Calculated properties

amorphous As–Te–Se (42 at.% As, 39 at.% Te and 19 at.% Se) by r2SCAN+rVV10 (remark: a learned potential made the glass) => harmonic specific heat at 100 K 0.196 J/g·K, harmonic specific heat at 150 K 0.225 J/g·K, harmonic specific heat at 200 K 0.239 J/g·K, harmonic specific heat at 250 K 0.246 J/g·K, harmonic specific heat at 300 K 0.249 J/g·K, harmonic specific heat at 400 K 0.254 J/g·K
amorphous Ge–Si–Se–S (29 at.% Ge, 30 at.% Si, 22 at.% Se and 19 at.% S) by r2SCAN+rVV10 (remark: a learned potential made the glass) => harmonic specific heat at 100 K 0.245 J/g·K, harmonic specific heat at 150 K 0.319 J/g·K, harmonic specific heat at 200 K 0.366 J/g·K, harmonic specific heat at 250 K 0.396 J/g·K, harmonic specific heat at 300 K 0.415 J/g·K, harmonic specific heat at 400 K 0.437 J/g·K
amorphous Nb78Ge22 by r2SCAN (remark: a learned potential made the glass) => harmonic specific heat at 500 K 0.276 J/g·K, harmonic specific heat at 600 K 0.278 J/g·K
amorphous Sb40As20Te40 by r2SCAN+rVV10 (remark: a learned potential made the glass) => harmonic specific heat at 500 K 0.215 J/g·K, harmonic specific heat at 600 K 0.216 J/g·K
amorphous Ag–Ge–Sb–Te (25 at.% Ag, 9 at.% Ge, 14 at.% Sb and 52 at.% Te) by r2SCAN+rVV10 (remark: a learned potential made the glass) => harmonic specific heat at 500 K 0.212 J/g·K, harmonic specific heat at 600 K 0.212 J/g·K
amorphous Hf40Ba34La26 oxide by r2SCAN+rVV10 (remark: a learned potential made the glass) => harmonic specific heat at 100 K 0.152 J/g·K, harmonic specific heat at 150 K 0.207 J/g·K, harmonic specific heat at 200 K 0.246 J/g·K, harmonic specific heat at 250 K 0.273 J/g·K, harmonic specific heat at 300 K 0.292 J/g·K, harmonic specific heat at 400 K 0.315 J/g·K
amorphous Co59Fe30P11 by r2SCAN (remark: a learned potential made the glass; some cells are partly ordered) => harmonic specific heat at 500 K 0.439 J/g·K, harmonic specific heat at 600 K 0.444 J/g·K
amorphous Sb17Sn5Se78 by r2SCAN+rVV10 (remark: a learned potential made the glass) => harmonic specific heat at 100 K 0.212 J/g·K, harmonic specific heat at 150 K 0.245 J/g·K, harmonic specific heat at 200 K 0.260 J/g·K, harmonic specific heat at 250 K 0.267 J/g·K, harmonic specific heat at 300 K 0.272 J/g·K, harmonic specific heat at 400 K 0.276 J/g·K
amorphous LaGaOx (La:Ga = 60:40) by r2SCAN+rVV10 (remark: a learned potential made the glass) => harmonic specific heat at 500 K 0.424 J/g·K, harmonic specific heat at 600 K 0.434 J/g·K
amorphous HfTiOx (Hf:Ti = 61:39) by r2SCAN+rVV10 (remark: a learned potential made the glass) => harmonic specific heat at 500 K 0.415 J/g·K, harmonic specific heat at 600 K 0.430 J/g·K
amorphous Si–As–Se (16 at.% Si, 22 at.% As and 62 at.% Se) by r2SCAN+rVV10 (remark: a learned potential made the glass) => harmonic specific heat at 500 K 0.345 J/g·K, harmonic specific heat at 600 K 0.349 J/g·K
amorphous Al0.3Si0.3Y0.26P0.14Ox by r2SCAN+rVV10 (remark: a learned potential made the glass) => harmonic specific heat at 100 K 0.233 J/g·K, harmonic specific heat at 150 K 0.361 J/g·K, harmonic specific heat at 200 K 0.467 J/g·K, harmonic specific heat at 250 K 0.552 J/g·K, harmonic specific heat at 300 K 0.621 J/g·K, harmonic specific heat at 400 K 0.721 J/g·K